Simulation summary

When Be5(BF4)2F8 (C2) is calculated with r²SCAN, the calculated density is 2.22 g cm⁻³, the energy above the convex hull of competing phases is 13 meV atom⁻¹ and the E_coh is 5.29 eV atom⁻¹.